Computed values

Formula; Space group; Functional; Result
ordered Mg0.5Hg0.5Te; I-42d; r2SCAN+rVV10; ΔE_f -0.58 eV per atom
NiOs2O6; P4_2/mnm; r2SCAN+U; "net magnetization μ₀M with unconstrained spin directions 0.16 T; energy gain of the most stable spin configuration, collinear or otherwise, over ferromagnetic alignment 45 meV per magnetic atom"